DFT results

With DFT-r2SCAN, we obtain for Si-terminated fluorite CoSi2(100) under a thin melt-quenched Al2O3 layer (49×10¹⁴ atoms/cm² in the layer, 2-sample average, 113 Å² lateral cell) (remark: a learned potential made the layer; the bare face reconstructs in this cell) an average interfacial Si-Al bond length (added atoms to substrate) of 2.56 angstrom and an average interfacial Si-O bond length (added atoms to substrate) of 1.67 angstrom.